Calculated properties

Task: estimate the r²SCAN+rVV10 result for monolayer MoSSe (Se side down) on MoSi2(110).
Answer: ideal work of separation (unrelaxed) 0.792 J/m^2, sheet-to-surface distance 2.81 Å, contact work function 4.15 eV and VL shift on addition of the two-dimensional layer 0.862 eV

Task: estimate the r²SCAN+rVV10 result for a Ta(110) contact to single-layer BiOCl.
Answer: ideal work of separation (unrelaxed) 0.769 J/m^2, sheet-to-surface distance 2.36 Å, contact work function 5.01 eV and VL shift on addition of the two-dimensional layer -0.782 eV

Task: estimate the r²SCAN+rVV10 result for a RuO2(110) contact to single-layer antimonene (remark: the sheet didn't stay whole).
Answer: ideal work of separation (unrelaxed) 1.82 J/m^2, sheet-to-surface distance 1.58 Å, contact work function 5.48 eV and VL shift on addition of the two-dimensional layer -0.929 eV

Task: estimate the r²SCAN+rVV10 result for an Y(0001) contact to single-layer phosphorene (remark: the sheet didn't stay whole).
Answer: ideal work of separation (unrelaxed) 3.88 J/m^2, sheet-to-surface distance 2.09 Å, contact work function 3.35 eV and VL shift on addition of the two-dimensional layer 1.17 eV